crystal  case  functional  remark  initial-state O 1s binding-energy shift (relative to its element's mean in the defect-free film) [eV]  initial-state O 1s binding-energy shift (relative to the same atom without the defect) [eV]
a-InGaZnO₄ model prepared by cooling at 270 K/ps  O atom (bonded to 1 In, 2 Ga and 1 Zn; to 1 In, 1 Ga and 1 Zn without the defect; 3.31 Å from the defect) at interstitial H (charge +1; as a hydroxyl; nearest metals Ga at 2.5 Å, In at 2.7 Å, Zn at 3.0 Å, In at 3.2 Å and Ga at 3.6 Å)  r²SCAN  not checked against measurements; a learned potential made the glass; without the cell's charged background, about 0.2 eV higher per unit of positive charge; with the core hole its sign may differ  0.38  0.71